Calculated properties

hydroxylated α-Al2O3(0001), with 15.3 bridging OH per nm², reaction O-H* + O-SiH(NMe2)2* → (O)2SiH(NMe2)* + HNMe2 (later ligand exchange; following O-H* + SiH(NMe2)3 → O-SiH(NMe2)2* + HNMe2; the grafted Si is bonded to one O of the surface), 1.37 nm² cell
functional: r²SCAN+rVV10
remark: other bonds change too
formed Si-O bond length in the final state (FS): 1.65 Å

(110) surface of silicon with every outermost atom terminated by a single hydrogen atom, etch step (*Si)(*SiH)2SiH + H2O(g) + H2O(g) → (*SiH)2SiH(OH) + *SiH + H2O(g) (H2O breaking the Si-Si back bond, with a second H2O as the proton's relay), 1.25 nm² cell
functional: r²SCAN+rVV10
equilibrium length of the product's new Si-O bond: 1.67 Å
equilibrium length of the product's new Si-H bond: 1.49 Å

(0001) surface of β-Si3N4 terminated by NH2 (6.0 nm⁻²) and NH (6.0 nm⁻²), etch step (*N)2(*NH)Si(CH3) + H2O(g) → (*N)2(*NH)Si(OH) + CH4(g) (H2O replacing CH3), 1.50 nm² cell
functional: r²SCAN+rVV10
equilibrium length of the product's new Si-O bond: 1.64 Å